Simulation summary

According to r2SCAN+U, CaFeSi2O6 (C2/c) has a magnetization M of 0.00 μB/atom.

According to r2SCAN, Dy2Pd2Ga (Immm) (remark: 4f moments left out) has a magnetization M of 0.00 μB/atom.

At the r2SCAN+rVV10 level, NbSe2Cl2 (P-1) shows a magnetization M of 0.00 μB/atom.

At the r2SCAN level, Sr2RhO4 (distrontium rhodate) (I4/mmm) (remark: the magnetic order is undecided) shows a magnetization M of 0.16 μB/atom.

According to r2SCAN+rVV10, Zn2Al2S5 (P21) has a magnetization M of 0.00 μB/atom.

According to r2SCAN+rVV10, Pb5Bi2Te8 (P-3m1) has a magnetization M of 0.00 μB/atom.

According to r2SCAN, Zr2RhAl3 (R-3m) has a magnetization M of 0.23 μB/atom.

According to HSEsol, HoAgTe2 (P-421m) (remark: 4f moments left out) has a magnetization M of 0.00 μB/atom.